DFT results

r²SCAN gives Bi incorporated on the Hf sublattice in m-HfO2 (global-minimum configuration found for each charge state) (remark: not checked against measurements) a relaxation volume (charge -1, Fermi level at the valence band top) of 12.6 Å³, a relaxation volume (charge -1, Fermi level at the conduction band bottom) of 11.7 Å³, a slope of the formation energy with tensile biaxial strain in the (001) plane (charge -1, Fermi level at the valence band top) of -227 meV/% and a slope of the formation energy with tensile strain under uniaxial stress along [100] (charge -1, Fermi level at the valence band top) of -106 meV/%.
HSE gives W incorporated on the Si sublattice in 4H-SiC (global-minimum configuration found for each charge state) (remark: not checked against measurements) a relaxation volume (charge +1, Fermi level at the valence band top) of 6.4 Å³, a relaxation volume (charge +1, Fermi level at the conduction band bottom) of 6.7 Å³, a slope of the formation energy with tensile biaxial strain in the (001) plane (charge +1, Fermi level at the valence band top) of -242 meV/%, a slope of the formation energy with tensile strain under uniaxial stress along [100] (charge +1, Fermi level at the valence band top, minimum over orientations) of -104 meV/% and a slope of the formation energy with tensile strain under uniaxial stress along [100] (charge +1, Fermi level at the valence band top, maximum over orientations) of -78 meV/%.
HSE gives interstitial P in ZrSiO4 (I41/amd) (in the lowest form on its migration path) (remark: a rival form or path lies close; not checked against measurements) a relaxation volume (charge -1, Fermi level at the valence band top) of 16.0 Å³ and a relaxation volume (charge -1, Fermi level at the conduction band bottom) of 11.6 Å³.
DD-r2SCAN gives an interstitial Y atom in Si (global-minimum configuration found for each charge state) (remark: the spin is unsure) a relaxation volume (charge 0) of 21.0 Å³, a slope of the formation energy with tensile biaxial strain in the (001) plane (charge 0) of -164 meV/% and a slope of the formation energy with tensile strain under uniaxial stress along [110] (charge 0) of -77 meV/%.